First-principles data

Task: estimate the SOGGA11 result for In2Au4YCe in P4/mmm, No. 123 (remark: doubtful: it includes the strain energy of another functional's geometry).
Answer: formation energy -0.58 eV per atom

Task: estimate the SevenNet-l3i5+D3(BJ) (machine-learned potential) result for CO2 in P42/mnm, No. 136.
Answer: formation energy -1.31 eV per atom

Task: estimate the hybrid DFT (HSE06) result for HgPb3SSe3 in Cm, No. 8.
Answer: formation energy -0.49 eV per atom

Task: estimate the DFT (r2SCAN) result for CoNb3Zr in R3m, No. 160.
Answer: formation energy 0.14 eV per atom

Q: What does DFT-PBEsol give for HgCN2 in R-3m?
A: The formation energy is 0.46 eV per atom.
Experimentally, HgCN2 (phase not stated) has a formation enthalpy of 276 kJ/mol (298 K).

Task: estimate the rVV10 result for Ta4ReSe10 in Cm.
Answer: formation energy -0.66 eV per atom

Q: What does DFT (LDA) give for ZnMg2Te3 in Immm, No. 71 (remark: doubtful: it includes the strain energy of another functional's geometry)?
A: The formation energy is -0.57 eV per atom.

Q: What does DFT (r2SCAN) give for Al4GaAsSb4 in Imm2, No. 44?
A: The formation energy is -0.29 eV per atom.

Q: What does r²SCAN+rVV10 give for Pt2PbS3Se3 in Cm, No. 8 (remark: doubtful: it includes the strain energy of another functional's geometry)?
A: The formation energy is -0.38 eV per atom.

Task: estimate the HSE06+D3(BJ) result for HfWS2Te2 in P-3m1, No. 164 (remark: doubtful: it includes the strain energy of another functional's geometry).
Answer: formation energy -0.68 eV per atom

Task: estimate the HSE06+D3(BJ) result for C22H12Te4 in P-1 (remark: doubtful: it includes the strain energy of another functional's geometry).
Answer: formation energy 0.18 eV per atom

Q: What does MS0 give for Hf3FeCo2 in P4/mmm (remark: doubtful: it includes the strain energy of another functional's geometry)?
A: The formation energy is -0.55 eV per atom.

Task: estimate the PET-OMat-S (machine-learned potential) result for AgRuW2 in P4/mmm, No. 123.
Answer: formation energy 0.44 eV per atom

Task: estimate the MACE-MPA-0 (machine-learned potential) result for MgAuAg in I4mm.
Answer: formation energy -0.36 eV per atom

Q: What does DFT-PBEsol give for Pt2NiCu3 in C2/m?
A: The formation energy is -0.11 eV per atom.

Q: What does r²SCAN+D3(BJ) give for C8H10O4 in P21, No. 4?
A: The formation energy is -0.43 eV per atom.